SevenNet-0 (machine-learned potential) run on SnGeSeS3 (P1), -1.5% uniaxial strain along [001], other dimensions held finished: E_strain = 0.524 meV/atom, uniaxial stress (+ tensile, − compressive) = -0.394 GPa
PBEsol run on rhombohedral WZr2Hf2C5 (R-3m), -0.5% equibiaxial strain in (0001) finished: computed bandgap = 0.00 eV
PBE run on orthorhombic Co4Fe9Mn3 (Pmmm), +1.5% axial strain in the [001] direction finished: lattice parameter a = 5.635 Å, length of lattice vector b = 5.639 Å, lattice constant c = 5.764 Å, mass per unit volume = 8.188 g/cm³, mean nearest-neighbor separation = 2.457 Å, shortest bond length from Co to its first coordination sphere = 2.458 Å
HSEsol run on rhombohedral PbHgSTe (R3m) finished: computed minimum direct energy gap = 0.761 eV